In experiments on OsSi (P213), the band gap is 0.34 eV (cubic). Calculations on FeSi-type OsSi (P213, #198) with HSE06@PBE yield a calculated band gap Eg of 1.07 eV. Calculations on In3GaN4 (P-43m, #215) with DFT-HSE06 yield a calculated band gap Eg of 0.81 eV. With DFT (LDA), we obtain for Ruddlesden-Popper ZrSr2O4 a calculated band gap Eg of 3.14 eV. Calculations on Pb2TiBeSr (P4/nmm, #129) (under biaxial strain of -0.75% in the (001) plane) with DFT-PBEsol yield a calculated band gap Eg of 0.00 eV. With GW (G₀W₀@PBE), we obtain for LaYO3 (P3m1) a calculated band gap Eg of 5.87 eV. With DFT-PBEsol, we obtain for MoW2TaS8 (Pmm2, #25) a calculated band gap Eg of 0.00 eV. Calculations on cubic perovskite KMgF3 (Pm-3m) (+2.4% biaxial strain in the (001) plane) with GW (G₀W₀@PBE) yield a calculated band gap Eg of 10.84 eV. With HSE06@PBE, we obtain for ZrHfSr2O6 (Pmna, #53) a calculated band gap Eg of 5.55 eV. Calculations on an isolated sheet of WSSe with DFT-HSE06 yield a calculated band gap Eg of 2.40 eV. With WC, we obtain for Ti2LaKO6 (P4/mmm, #123) ((001)-plane biaxial strain: +2.4%, cell clamped out of plane) a calculated band gap Eg of 1.71 eV. With GW (G₀W₀@PBE), we obtain for Al2ScLaO6 (P4/mmm, #123) a calculated band gap Eg of 3.66 eV. In the lab, unstrained AlN (zincblende, F-43m) shows a band gap of 5.34 eV. With B3PW91, we obtain for zinc-blende AlN (uniaxial strain ∥ [111]: +1.5%, transverse dimensions constant) a calculated band gap Eg of 4.90 eV. With HSE06@PBE, we obtain for MgLu2O4 (I4/mmm) (at 3 GPa) a calculated band gap Eg of 5.22 eV. With DFT-PBE, we obtain for V2Nb3N5 (R-3m, #166) a calculated band gap Eg of 0.00 eV. Calculations on AlBiPAs (Pmm2, #25) with HSE03 yield a calculated band gap Eg of 0.00 eV. With DFT-PBE, we obtain for an isolated sheet of BiGe2SbS5 (strained +1.5% along both in-plane axes) a calculated band gap Eg of 0.56 eV. With DFT-HSE06, we obtain for GeMnO3 (R-3, #148) a calculated band gap Eg of 1.04 eV. Calculations on In2GaP3 (Imm2) with DFT-HSE06 yield a calculated band gap Eg of 1.74 eV. Calculations on Zr4SSe7 (Pm, #6) with HSE06@PBE yield a calculated band gap Eg of 1.19 eV. Calculations on SiCl3 (C2/m, #12) (+4.5% [010]/[100] shear strain) with HSE06@PBE yield a calculated band gap Eg of 6.10 eV. In the lab, WS2 (P63/mmc) shows a band gap of 1.4 eV (indirect, bulk). Calculations on 2H-WS2 (P63/mmc) with PBE0 yield a calculated band gap Eg of 2.23 eV. Calculations on RuO4 (C2/c, #15) (+0.8% [001] uniaxial strain) with HSE06@PBE yield a calculated band gap Eg of 3.71 eV. Calculations on GaB5N5As (P3m1, #156) with r²SCAN+rVV10 yield a calculated band gap Eg of 0.00 eV. Calculations on AlScO3 (I4/mcm, #140) with DFT-r2SCAN yield a calculated band gap Eg of 3.18 eV.